r2SCAN-D4//ωB97X-D3(BJ) predicts that the gas-phase dissociation AlCl(OtBu) → AlCl + OtBu (remark: not checked against measurements) has a BDE(0 K) of 3.05 eV.
PBE0-D3(BJ)//ωB97X-D3(BJ) gives ZrI₄ → ZrI₃ + I (gas phase) (remark: not checked against measurements) a BDE(0 K) of 3.42 eV.
PBE0-D3(BJ)//ωB97X-D3(BJ) predicts that the reaction TiF₂(OH)₂(g) → TiF₂(OH)(g) + OH(g) (remark: not checked against measurements) has a BDE(0 K) of 4.42 eV.
PBE0-D3(BJ)//ωB97X-D3(BJ) gives the gas-phase dissociation P(vinyl)2 → P(vinyl) + C2H3 (remark: not checked against measurements) a BDE(0 K) of 3.27 eV.
B2GP-PLYP-D3(BJ)//ωB97X-D3(BJ) gives the gas-phase dissociation SiH2(iBu) → SiH2 + iBu (remark: not checked against measurements) a BDE(0 K) of 2.67 eV.
r2SCAN-D4//ωB97X-D3(BJ) gives the gas-phase dissociation HMe-amd → CH3NC(CH3)NH + CH3 (parent molecule: N,N'-dimethylacetamidine) (remark: not checked against measurements) a BDE(0 K) of 3.01 eV.
B2GP-PLYP-D3(BJ)//ωB97X-D3(BJ) predicts that the gas-phase dissociation GeH2(CF3) → GeH2 + CF3 (remark: not checked against measurements) has a BDE(0 K) of 2.08 eV.
B2GP-PLYP-D3(BJ)//ωB97X-D3(BJ) predicts that CF₃Cl → CF₂Cl + F (gas phase) (remark: not checked against measurements) has a BDE(0 K) of 5.12 eV.
CCSD(T)//ωB97X-D3(BJ) gives SnCl₂I₂ → SnCl₂I + I (gas phase) (remark: not checked against measurements) a BDE(0 K) of 2.36 eV.
CCSD(T)//ωB97X-D3(BJ) predicts that TaI₄ → TaI₃ + I (gas phase) (remark: not checked against measurements; includes a large, rough spin-orbit shift; a ground state's spin is unsure) has a BDE(0 K) of 3.05 eV.
CCSD(T)//ωB97X-D3(BJ) predicts that the reaction Al(NCO)₂(g) → Al(NCO)(g) + NCO(g) (remark: not checked against measurements) has a BDE(0 K) of 3.21 eV.
CCSD(T)//ωB97X-D3(BJ) predicts that the gas-phase dissociation ReO → Re + O (remark: not checked against measurements; some of this molecule's thresholds have a large triples correction; a ground state's spin is unsure; lacks the spin-orbit correction) has a BDE(0 K) of 4.88 eV.
B2GP-PLYP-D3(BJ)//ωB97X-D3(BJ) gives WO₂I₂ → WOI₂ + O (gas phase) (remark: not checked against measurements) a BDE(0 K) of 7.30 eV.
ωB97M-V//ωB97X-D3(BJ) predicts that the gas-phase dissociation RhCp(CO)(NMe3) → RhCp(NMe3) + CO (remark: not checked against measurements) has a BDE(0 K) of 2.01 eV.
r2SCAN-D4//ωB97X-D3(BJ) gives the gas-phase dissociation LaMeCl2 → LaMeCl + Cl (remark: not checked against measurements) a BDE(0 K) of 5.25 eV.
CCSD(T)//ωB97X-D3(BJ) predicts that the gas-phase dissociation GaMe3(PH3) → GaMe2(PH3) + CH3 (remark: not checked against measurements) has a BDE(0 K) of 3.27 eV.